Within optB88-vdW, a delafossite ScAgO$_2$(11$\bar{2}$0) slab (4.8 Å film) is found to have an ionization potential (IP) of 4.89 eV.
A substitutional tin impurity at the antimony site (SnSb) (site 2 of 3) in La$_2$AuSb$_4$ (space group No. 115) (25% Sn) was studied in HSE06, where its average DOS within approximately ±0.4 eV of the Fermi level equals 0.415 states/eV per atom.
Within N12-SX, a Mg$_4$VO$_5$(001) slab (space group No. 87) (6.4 Å film) (remark: not the ground state) is found to have a maximum local spin moment of 2.621 μB.
A substitutional cadmium impurity at the indium site (CdIn) in CuInBrI$_3$ (space group No. 1) (1 in 5) was studied in r²SCAN, where its unit-cell parameter a equals 6.184 Å, its lattice parameter b equals 6.276 Å, its unit cell dimension c equals 7.252 Å, its average bond length at the dopant site (4 nearest neighbors) equals 2.764 Å and its change in cell volume per atom equals -1.222 %.
Within PBEsol, Ta$_2$NbRu$_2$Cu (space group No. 99) is found to have a lowest q = 0 optical phonon frequency ν$_{opt}$ (minus sign if imaginary) of 76.93 cm-1.
Within PBEsol, a TiTa$_4$Mn$_5$(110) slab (space group No. 123) (8.5 Å film) is found to have a mean nearest-neighbour (NN) spacing of 2.543 Å, a slab thickness d between the centres of the outermost atoms of 6.481 Å and a smallest interatomic separation of 2.489 Å.
Within PBEsol, Au$_3$In$_5$Sn (space group No. 44) is found to have an average DOS within approximately ±0.2 eV of the Fermi level of 0.334 states/eV per atom, a Hill shear modulus of 20.79 GPa, an E$_{VRH}$ of 56.85 GPa, a VRH Poisson's ratio of 0.367, a longitudinal wave speed c$_L$ in a polycrystal of 3.141 km s⁻¹ and a shear sound speed (polycrystalline) of 1.439 km s⁻¹.
Within MS2, a neutral aluminum-site vacancy (VAl) in Mg$_3$AlB$_8$ (space group No. 191) (48-atom cell) is found to have an average DOS within approximately ±0.4 eV of the Fermi level of 0.190 states/eV per atom.